Simulation summary

Task: estimate the r²SCAN result for CrBO3 [R-3c].
Answer: formation energy -2.52 eV per atom

Task: estimate the r²SCAN+rVV10 result for Cs3P2I9 [P-3m1].
Answer: formation energy -0.84 eV per atom

Task: estimate the r²SCAN+rVV10 result for Bi2O2(TeO3) [Aem2].
Answer: formation energy -1.33 eV per atom

Q: What does r²SCAN+rVV10 give for Ba3Si2B6O16 [P-1]?
A: The formation energy is -3.02 eV per atom.

Q: What does r²SCAN give for Sr4Al6O12Te [I-43m]?
A: The formation energy is -3.23 eV per atom.

Task: estimate the GGA-PBEsol result for SrSn3 [R-3m].
Answer: formation energy -0.45 eV per atom

Task: estimate the r²SCAN result for Sn2In5Pt2Gd [I-4m2].
Answer: formation energy -0.54 eV per atom

Q: What does r²SCAN give for triclinic Mo2Ag2O7?
A: The formation energy is -1.60 eV per atom.

Q: What does r²SCAN give for Rh2NiLu3 [P4/mmm]?
A: The formation energy is -0.81 eV per atom.

Task: estimate the r²SCAN result for Ti3AlN4 [Pm-3m].
Answer: formation energy -1.70 eV per atom

Task: estimate the r²SCAN result for ordered Mg0.5Zn0.5S [P-4m2].
Answer: formation energy -1.30 eV per atom

Task: estimate the HSE result for URh2O6 [P42/mnm].
Answer: formation energy -1.98 eV per atom

Q: What does r²SCAN give for PbAu2Ca2 [P4/mbm]?
A: The formation energy is -0.77 eV per atom.

Task: estimate the r²SCAN result for UCaSr2O6 [P21/c].
Answer: formation energy -3.39 eV per atom

Q: What does r²SCAN give for IrMn3Nb2 [P63/mmc]?
A: The formation energy is -0.29 eV per atom.

Task: estimate the revTPSS result for Mo2IrB2 [Pnnm].
Answer: formation energy -0.47 eV per atom

Q: What does r²SCAN give for Tb2CoAl4Ge2 [I4/mmm]?
A: The formation energy is -0.69 eV per atom.

Task: estimate the r²SCAN result for AlPdMg [P63/mmc].
Answer: formation energy -0.61 eV per atom

Task: estimate the r²SCAN+rVV10 result for Er2CoGe6 [Amm2].
Answer: formation energy -0.49 eV per atom

Task: estimate the r²SCAN+rVV10 result for Be2ZnSe3 [Cc].
Answer: formation energy -0.89 eV per atom

Task: estimate the DFT-LDA result for Rh2CaGe2 [I4/mmm].
Answer: formation energy -0.85 eV per atom

Q: What does r²SCAN give for Ga2PdHf [Pnma]?
A: The formation energy is -0.65 eV per atom.

Task: estimate the r²SCAN result for BaGaGe [P63/mmc].
Answer: formation energy -0.65 eV per atom

Q: What does r²SCAN give for BaCuSi2O6 [I4/mmm]?
A: The formation energy is -2.69 eV per atom.

Q: What does r²SCAN+rVV10 give for WThSi2 [Pnma]?
A: The formation energy is -0.49 eV per atom.

Task: estimate the r²SCAN+rVV10 result for BiSnZnSb [R3m].
Answer: formation energy 0.04 eV per atom

Task: estimate the r²SCAN+U result for Zr2Fe2Ca3SiO12 [I41/acd].
Answer: formation energy -3.13 eV per atom

Q: What does r²SCAN+rVV10 give for Zn5Cu2Ni [P4/mmm]?
A: The formation energy is -0.13 eV per atom.

Task: estimate the r²SCAN result for CdAs2O6 [P-31m].
Answer: formation energy -1.41 eV per atom

Q: What does r²SCANh give for Hf8GeC15N32 [P1]?
A: The formation energy is -0.58 eV per atom.

Q: What does r²SCAN give for BaCo2(AsO4)2 [R-3]?
A: The formation energy is -1.74 eV per atom.

Task: estimate the r²SCAN+rVV10 result for Sc2BC2 [I4/mmm].
Answer: formation energy -0.72 eV per atom